Computed values

We ran r2SCAN on the 10 non-hydroxyl O atoms (those within 4 Å of the defect) at interstitial H (charge -1; as a hydroxyl; nearest metals Zn at 2.7 Å, In at 2.8 Å, Ga at 2.8 Å, In at 3.0 Å and Zn at 3.1 Å) in amorphous InGaZnO4 of low density (5.24 g/cm³) (remark: not checked against measurements; a learned potential made the glass; metals trap two of the electrons, and in HSE06 such forms are almost never as stable as charge +1; includes a lasting rearrangement of the glass; without the cell's charged background, about 0.2 eV higher per unit of positive charge) and found that its mean initial-state O 1s binding-energy shift (relative to the same atoms without the defect) is -0.10 eV.
When the 11 non-hydroxyl O atoms (those within 4 Å of the defect) at interstitial H (charge -1; as a hydroxyl; nearest metals Zn at 2.2 Å, Zn at 2.4 Å, Zn at 2.4 Å, In at 2.6 Å and Zn at 2.7 Å) in In-Zn-O in the amorphous phase (In:Zn at. ratio 1:3) is calculated with r2SCAN (remark: not checked against measurements; a learned potential made the glass; it may ionize in a larger cell; metals trap two of the electrons, and in HSE06 such forms are almost never as stable as charge +1; includes a lasting rearrangement of the glass; without the cell's charged background, about 0.2 eV higher per unit of positive charge), the mean initial-state O 1s binding-energy shift (relative to the same atoms without the defect) is 0.00 eV.
We ran r2SCAN on the 10 non-hydroxyl O atoms (those within 4 Å of the defect) at interstitial H (charge +1; as a hydroxyl; nearest metals Ga at 2.4 Å, In at 2.6 Å, In at 2.6 Å, Zn at 2.7 Å and In at 2.8 Å) in amorphous oxide with a metal composition of In:Ga:Zn = 3:1:2 (remark: not checked against measurements; a learned potential made the glass; without the cell's charged background, about 0.2 eV higher per unit of positive charge) and found that its mean initial-state O 1s binding-energy shift (relative to the same atoms without the defect) is 0.16 eV.
We ran r2SCAN on the 12 non-hydroxyl O atoms (those within 4 Å of the defect) at interstitial H (charge -1; as a hydroxyl; nearest metals Zn at 2.4 Å, Zn at 2.5 Å, In at 2.6 Å, In at 2.6 Å and In at 2.8 Å) in amorphous In-Zn oxide (In:Zn = 1:2) (remark: not checked against measurements; a learned potential made the glass; it may ionize in a larger cell; metals trap two of the electrons, and in HSE06 such forms are almost never as stable as charge +1; includes a lasting rearrangement of the glass; without the cell's charged background, about 0.2 eV higher per unit of positive charge) and found that its mean initial-state O 1s binding-energy shift (relative to the same atoms without the defect) is -0.08 eV.
When the 10 non-hydroxyl O atoms (those within 4 Å of the defect) at interstitial H (charge +1; as a hydroxyl; nearest metals Ga at 2.5 Å, In at 2.7 Å, Ga at 2.8 Å, In at 3.1 Å and Ga at 3.2 Å) in amorphous oxide with a metal composition of In:Ga:Zn = 1:4:1 is calculated with r2SCAN (remark: not checked against measurements; a learned potential made the glass; without the cell's charged background, about 0.2 eV higher per unit of positive charge), the mean initial-state O 1s binding-energy shift (relative to the same atoms without the defect) is 0.19 eV.
We ran r2SCAN on the 12 O atoms (those within 4 Å of the defect) at an O vacancy (charge +2; the missing O was bonded to 4 In; nearest metals In at 2.0 Å, In at 2.4 Å, In at 2.5 Å, In at 2.7 Å and In at 3.2 Å) in amorphous In₂O₃ (remark: not checked against measurements; a learned potential made the glass; includes a lasting rearrangement of the glass; without the cell's charged background, about 0.2 eV higher per unit of positive charge) and found that its mean initial-state O 1s binding-energy shift (relative to the same atoms without the defect) is 0.11 eV.
When the model's 6 O atoms bonded to two Zr in the monoclinic ZrO2 in a stack of m-ZrO₂(001) on a-SiO₂ is calculated with PBEsol on HSE06 geometries (remark: atoms' shifts narrowly missed their lab check; one small model of the interface), the mean initial-state O 1s binding-energy shift (relative to the mean line inside the monoclinic ZrO2) is -0.57 eV, the lowest initial-state O 1s binding-energy shift (relative to the mean line inside the monoclinic ZrO2) is -0.72 eV and the highest initial-state O 1s binding-energy shift (relative to the mean line inside the monoclinic ZrO2) is -0.46 eV.
When the 19 O atoms (those within 4 Å of the defect) at an O vacancy holding two H (charge 0; as two H on metals; the missing O was bonded to 3 Ga; nearest metals Ga at 1.7 Å, Ga at 1.9 Å, Ga at 2.1 Å, Ga at 2.9 Å and Ga at 3.2 Å) in amorphous Ga₂O₃ is calculated with r2SCAN (remark: not checked against measurements; a learned potential made the glass), the mean initial-state O 1s binding-energy shift (relative to the same atoms without the defect) is 0.00 eV.
We ran PBEsol on HSE06 geometries on the model's 5 O atoms bonded to one Hf and one Si in the amorphous SiO2 on the channel's upper face in a stack of HfO₂/SiO₂ (La-doped) on Si(001) (remark: atoms' shifts narrowly missed their lab check; one small model of the interface) and found that its mean initial-state O 1s binding-energy shift (relative to the mean line inside the amorphous SiO2 on the channel's upper face) is -0.75 eV, its lowest initial-state O 1s binding-energy shift (relative to the mean line inside the amorphous SiO2 on the channel's upper face) is -1.04 eV and its highest initial-state O 1s binding-energy shift (relative to the mean line inside the amorphous SiO2 on the channel's upper face) is -0.41 eV.
We ran r2SCAN on the 96 O atoms in amorphous oxide with a metal composition of In:Ga:Zn = 4:2:3 (quenched structure 4, no defects) (remark: not checked against measurements; a learned potential made the glass) and found that its mean initial-state O 1s binding-energy shift (of the 4 bonded to 3 In and 1 Ga, relative to the mean of all) is 0.21 eV, its mean initial-state O 1s binding-energy shift (of the 11 bonded to 3 In and 1 Zn, relative to the mean of all) is -0.09 eV, its mean initial-state O 1s binding-energy shift (of the 4 bonded to 4 In, relative to the mean of all) is 0.22 eV, its mean initial-state O 1s binding-energy shift (of the 5 bonded to 1 In and 2 Ga, relative to the mean of all) is 0.22 eV, its mean initial-state O 1s binding-energy shift (of the 10 bonded to 1 In, 1 Ga and 1 Zn, relative to the mean of all) is -0.18 eV and its mean initial-state O 1s binding-energy shift (of the 5 bonded to 1 In, 1 Ga and 2 Zn, relative to the mean of all) is 0.57 eV.
We ran PBEsol on HSE06 geometries on the model's 38 O atoms bonded to three Hf in the amorphous HfO2 in a stack of amorphous HfO₂/amorphous In₂O₃ heterostructure (remark: atoms' shifts narrowly missed their lab check; one small model of the interface; includes this model's interface dipole) and found that its mean initial-state O 1s binding-energy shift (relative to the mean line inside the amorphous In2O3) is -0.32 eV, its lowest initial-state O 1s binding-energy shift (relative to the mean line inside the amorphous In2O3) is -0.77 eV and its highest initial-state O 1s binding-energy shift (relative to the mean line inside the amorphous In2O3) is 0.14 eV.
When the 13 O atoms (those within 4 Å of the defect) at interstitial H (charge -1; as H on metal; nearest metals Ga at 1.6 Å, Ga at 2.0 Å, Ga at 2.8 Å, In at 3.2 Å and In at 3.2 Å) in In-Ga-O in the amorphous phase (In:Ga at. ratio 1:1) is calculated with r2SCAN (remark: not checked against measurements; a learned potential made the glass; usually not the lowest form at this charge; without the cell's charged background, about 0.2 eV higher per unit of positive charge), the mean initial-state O 1s binding-energy shift (relative to the same atoms without the defect) is -0.14 eV.